DFT results

When the BaOsF6 (11-20) surface (R-3m) (7.5 Å film) is calculated with GW (G0W0@r2SCAN), the theoretical band gap is 4.5 eV.
We ran PBEsol on MgCd2Te3 (Cc) and found that its orientationally averaged effective hole mass (harmonic average) is 0.238 m0.